1. gaseous IrH(CO)4⁻, doublet, anion of: tetracarbonylhydridoiridium: ωB97X-D3(BJ) largest ∠C–Ir–H 178 degrees
2. gaseous IrH(CO)3⁻, doublet, anion of: tricarbonylhydridoiridium: ωB97X-D3(BJ) largest ∠C–Ir–H 180 degrees